Computed values

1. BePo (space group P63mc, No. 186): r²SCAN+rVV10 splitting of the top two valence bands 0.00 eV
2. C26H22N4O10Zn2 (space group P-1, No. 2): r²SCAN+rVV10 NN H–C separation 1.08 Å, NN C–O separation 1.24 Å, NN N–C separation 1.33 Å, NN C–C separation 1.37 Å, NN Zn–O separation 1.95 Å